Computed values

crystal & space group & case & theory & E$_{surf}$ [J/m2] \\
\hline
GaAlO3 & R3c & (11-20) surface, 4.9 Å film & PET-OMat-S (machine-learned potential) & 1.47 \\